First-principles data

Compound & Symmetry & Theory & Remark & Relative total energy (P6422 phase taken as zero) [meV atom⁻¹] \\
\hline
CO2 & P42/mnm & MS2 & doubtful: it includes the strain energy of another functional's geometry & 793.4 \\
CrSi2 & I4/mmm & GGA-PBEsol & doubtful: it includes the strain energy of another functional's geometry & -13.71 \\
α-quartz SiO2 & - & non-SCC DFTB (tight binding) & - & -3.51 \\